compound & system & theory & remark & vertical level above valence band of monoclinic HfO2 (charge -1 to -2) [eV] & relaxation energy after the vertical transition (charge -1 to -2) [eV] & vertical level above valence band of monoclinic HfO2 (charge -2 to -1) [eV] & relaxation energy after the vertical transition (charge -2 to -1) [eV] & mass-weighted displacement ΔQ between the charge states (-1/-2) [amu^½ Å] \\
\hline
O interstitial defect in the vicinity of the monoclinic HfO2(001)/a-SiO2 interface & 0.3 Å into the monoclinic HfO2 from interface 2, bonded to 2 Si at charge +2, bonded to 2 Si at charge -2 & HSE06 hybrid DFT & one site in one model; a metastable level; the defect moves or rebonds away from this site; this method missed its lab check; includes rebonding & 4.21 & 2.07 & 0.66 & 1.49 & 6.8 \\